DFT results

[HSE06] wurtzite GaN, In_Ga-Mn_Ga, charge +2, spin 1, about C1 symmetry, nucleus: Ga with 4 N at 1.92 to 2.05 Å, 3.21 Å from the atom with the most spin: ⁶⁹Ga nuclear quadrupole coupling eQV_zz/h = 31.7 MHz, EFG asymmetry parameter η = 0.03, Voronoi spin population of the atom = 0.008 electrons, spin-up minus spin-down s occupation in the atom's PAW sphere = 0.003 electrons, integrated p spin density inside the atomic PAW sphere = 0.006 electrons, atomic d spin population ρd (PAW sphere) = -0.001 electrons
[r²SCAN+rVV10] Ru_2/H:Ge(100)-(2×1), each dimer atom singly H-capped, most stable structure found, including reactions with the surface (remark: this method missed its lab check; an atom lies within the surface; it reacts with the surface, and a lower structure may well be missing): binding energy per atom relative to isolated adatoms (positive = bound) = 0.34 eV
[r²SCAN on HSE06 geometries] alpha-quartz GeO2, N_O-N_O, q = -1, S = 1/2, approximately C1 symmetry (remark: this charge is never the stable one): total spin population on the Ge atoms = 0.01 electrons, total spin population on the N atoms = 0.94 electrons, total spin population on the O atoms = 0.05 electrons
[PW6B95-D3(BJ)//ωB97X-D3(BJ)] gas-phase formation of Re(SiCl3)F5 and SiCl3F from ReF6 and Si2Cl6 by silylation (remark: not checked against measurements; strong spin-orbit coupling is left out): 298 K activation enthalpy for the doublet channel measured from the separated-reactant asymptote = 206.6 kJ mol⁻¹